First-principles data

Task: estimate the PET-MAD-S 1.6 (machine-learned potential) result for S<sub>3</sub>TeW<sub>2</sub> [#156] (remark: doubtful: it includes the strain energy of another functional's geometry).
Answer: formation energy -0.67 eV per atom

Task: estimate the PET-OMAD-S (machine-learned potential) result for KCdSb [P4/nmm].
Answer: formation energy -0.40 eV per atom